Calculated properties

crystal & case & method & remark & share of the named motion in the band [%] \\
\hline
clean α-Al$_{2}$O$_{3}$(0001) surface & band of the umbrella of CH3 bonded to N (2 modes per cell) at the reacting site after the step SiMe3(NMe2) → SiMe3* + NMe2*, supercell cross-section 1.4 nm² & r2SCAN+rVV10 & the product may have lower forms & 80 \\
hydroxylated monoclinic HfO2(-111), with 2.3 terminal OH and 2.3 bridging OH per nm² & band of the rock of CH3 bonded to N (the 3rd highest in wavenumber of 3 such; 2 modes per cell) at the reacting site after the step O-H* + SiMe2(NMe2)2 → O-SiMe2(NMe2)* + HNMe2, 1.3 nm² cell & r2SCAN+rVV10 & the product may have lower forms & 74 \\
AlN(0001) covered by 3/4 ML OH + 1/4 ML H$_{2}$O at Al atop sites & band of the bend of OH bonded to Al (mixed with the torsion of OH2 bonded to Al; the higher in wavenumber of 2 such; 5 modes per cell), supercell cross-section 1.0 nm² & r2SCAN+rVV10 & the slab has an unscreened polarization field; noisy force constants & 67 \\
β-Si$_{3}$N$_{4}$(0001) (NH$_{2}$: 6.0 nm⁻², NH: 6.0 nm⁻²) & band of the bend of NH bonded to two Si (the lower in wavenumber of 2 such; 2 modes per cell) at the reacting site before the step N-H* + MoF6 → N-MoF5* + HF, supercell cross-section 1.5 nm² & r2SCAN+rVV10 & - & 76 \\
a-SiO$_{2}$ terminated by OH at an areal density of 4.1 nm⁻² & band of the skeletal bend at N bonded to two C and Hf (mixed with the skeletal bend at Hf bonded to three N and O; 2 modes per cell) at the reacting site after the step O-H* + Hf(NEtMe)4 → O-Hf(NEtMe)3* + HNEtMe, supercell cross-section 1.5 nm² & r2SCAN+rVV10 & one small patch, and a learned potential made the glass; the product may have lower forms; less sure, as it couples to atoms that were held & 31 \\
H-terminated Si(110) (apart from the reaction site) & band of the wag of NH2 bonded to Si (mixed with the motion of the slab's own bonds; one mode per cell) at the reacting site after the step NH3(g) → NH2* + H* (at two bonded surface atoms (bare Si and bare Si)), supercell cross-section 1.3 nm² & r2SCAN+rVV10 & the product may have lower forms & 66 \\
fluorinated rutile SnO2(110), with 4.7 terminal F and 4.7 bridging F per nm² & band of the skeletal bend at Sn bonded to two F and four O (mixed with the symmetric Sn-F stretch of F bonded to two Sn; 2 modes per cell), supercell cross-section 1.3 nm² & r2SCAN+rVV10 & - & 44 \\
bare (0001)-oriented Ru & band of the bend of CH bonded to two C and Ru (mixed with the skeletal bend at CH bonded to two C and Ru; the 5th highest in wavenumber of 7 such; one mode per cell) at the reacting site after the step aniline → NHPh* + H* (aniline dissociates at a bond to H), supercell cross-section 1.0 nm² & r2SCAN+rVV10 & the product may have lower forms & 75 \\
Ge(100)-2×1 saturated with one OH and one H per dimer (OH groups aligned on one side of the row) & band of the skeletal bend at N bonded to two C and Hf (mixed with the skeletal bend at Hf bonded to three N and O; rock of CH3 bonded to C; 2 modes per cell) at the reacting site after the step O-H* + Hf(NEtMe)4 → O-Hf(NEtMe)3* + HNEtMe, supercell cross-section 1.3 nm² & r2SCAN+rVV10 & the product may have lower forms & 32 \\